DFT results

## Y5Co4 (C2/m)
r²SCAN results
bulk modulus: 60 GPa

## C<sub>6</sub>H<sub>5</sub>Cl<sub>3</sub>Se (P-1)
r2SCAN+rVV10 results
bulk modulus: 13 GPa

## Ti<sub>5</sub>CN<sub>4</sub> (Immm)
r²SCAN results
bulk modulus: 290 GPa

## Sc<sub>5</sub>Zn<sub>4</sub>Ga (P4/mmm)
r²SCAN results
bulk modulus: 83 GPa

## Zr2VN2 (C2/m)
r²SCAN results
bulk modulus: 215 GPa

## Sc<sub>4</sub>Pt<sub>3</sub>Ga (R-3m)
r²SCAN results
bulk modulus: 130 GPa

## Nb<sub>6</sub>NiGa (Pm-3)
r²SCAN results
bulk modulus: 181 GPa

## Ti<sub>3</sub>AlC<sub>4</sub> (Pm-3m)
r²SCAN results
bulk modulus: 246 GPa

## Ni<sub>6</sub>In<sub>2</sub>N (P4/mmm)
r²SCAN results
bulk modulus: 178 GPa

## LaCr<sub>2</sub>B<sub>6</sub> (Immm)
r²SCAN results
bulk modulus: 194 GPa

## In(TeO<sub>3</sub>)Br (P2<sub>1</sub>/c)
r2SCAN+rVV10 results
bulk modulus: 42 GPa

## MgAuO<sub>2</sub> (Cmmm)
r²SCAN results
bulk modulus: 149 GPa

## Sr<sub>3</sub>Rh<sub>4</sub>Si<sub>4</sub> (I-43m)
r²SCAN results
bulk modulus: 110 GPa

## BaLa<sub>2</sub>Mn<sub>2</sub>O<sub>7</sub> (I4/mmm)
r2SCAN+U results
bulk modulus: 154 GPa

## Sc<sub>4</sub>CS<sub>2</sub> (Cmmm)
r²SCAN results
bulk modulus: 92 GPa

## ScPd6Cu (P4/mmm)
r²SCAN results
bulk modulus: 167 GPa